| Formula | Symmetry | Functional | Remark | Result |
|---|---|---|---|---|
| monoclinic C2Br2F4 | P21/c, No. 14 | r2SCAN+rVV10 | - | distance to the next valence band 0.00 eV |
| garnet-type Ca3Ga2Ge3O12 | - | DFT-r2SCAN | - | electron density of states mass 0.35 m_e; effective density of conduction states at 300 K 5.3e+18 per cm³; distance to the next conduction band 2.07 eV; hole mass 4.9 m_e; hole density of states mass 7.9 m_e; effective density of valence states at 300 K 5.6e+20 per cm³ |
| TiTa2Rh | P4mm | DFT-r2SCAN | - | permittivity at 633 nm (ε1) -7.9; permittivity at 633 nm (ε2) 24 |
| tetragonal LaBiCu2O2Te2 | P4mm, No. 99 | DFT-r2SCAN | elastically unstable | density 7.89 g/cm³ |
| monoclinic Sc2NiPtSb2 | Pm, No. 6 | r2SCAN shifted to the HSE06 gap with spin–orbit coupling | - | refractive index at long wavelengths 4.01; electronic permittivity 16.1; refractive index at 589 nm 4.71; birefringence at long wavelengths 0.032; birefringence at 589 nm 0.105; onset of direct absorption at 1 per μm 1.23 eV |
| tetragonal CeNpO2Te | I4mm, No. 107 | DFT-r2SCAN | - | largest spin moment within a sphere 3.31 μB |
| tetragonal La4Ga2N | I4/mmm, No. 139 | DFT-r2SCAN | - | quadrupole coupling size (N) 1.72 MHz; highest NQR line (N) 1.29 MHz |
| monoclinic Rb3Nd2TmTe6 | C2/m, No. 12 | r2SCAN+rVV10 | - | volume 37.8 Å³ per atom |